Computed values

1. GeAsSe (Pnna), interstitial silicon: DD-RSH-CAM nearest-neighbour Si–Se distance, charge state -2 2.17 Å
2. rhombohedral bismuth triselenide, interstitial silicon: r2SCAN+rVV10 nearest-neighbour Si–Se distance, charge state +4 2.27 Å, nearest-neighbour Si–Se distance, charge state +2 2.32 Å